{"formula": "reaction Ru(C2H5)Cp(CO)* → RuCp(CO)* + C2H5* on Ru(10-15)", "xc": "rev-vdW-DF2", "remark": "the barrier may be far too high, as the path may not begin at the reactant's lowest pose", "Ru-C distance in the transition state (breaking bond) [Å]": 2.47, "magnitude of the transition state's imaginary frequency (rigid slab) [cm-1]": 280, "net Bader charge on the adsorbate in the transition state [e]": -0.75, "zero-point correction to the forward barrier [eV]": -0.04}